Computed values

Compound; Symmetry; System; Functional; Remark; Result
monoclinic HfO2; P21/c, monoclinic; zirconium-oxygen pair (Zr_Hf–O_i), charge +2, atom: Hf with 8 O at 2.04 to 2.27 Å, 2.3 Å from the defect; HSE06 ΔSCF on r2SCAN geometries; "such values missed their lab check, which had only other elements; the frozen core may make Hf's shifts 10 to 20% too large"; Hf 4f core-level shift relative to the perfect crystal 0.80 eV
amorphous HfO2 on amorphous SiO2 (model 2); -; "Hf atom (bonded to 5 O at 1.95 to 2.10 Å; 6.1 Å into the amorphous HfO2 from the interface) in a stack"; HSE06 ΔSCF; "atoms' shifts narrowly missed their lab check; one small model of the interface; the frozen core made Hf's shifts 21% too large in test molecules"; Hf 4f chemical shift from the average binding energy in the bulk-like region of the amorphous HfO2 -0.45 eV